Computed values

compound, space group, case, theory, remark, result
Al3Ba2FeO8, "P3, no. 143", -, revTPSS, doubtful: it includes the strain energy of another functional's geometry, energy of formation -2.72 eV/atom
AlAu2GaSSe3, "P1, no. 1", using the Ag2AlGaSSe3 cell parameters, DFT (r2SCAN), -, elastic Debye temperature 183.3 K
C6H14Cl4CoN2, P21/c, -, r2SCAN+D3(BJ), -, net moment 0.11 μB/atom
FHMg, "Pmn2_1, no. 31", -, evGW0@PBEsol, -, theoretical smallest direct gap 8.326 eV; median energy of the optical transitions 12.69 eV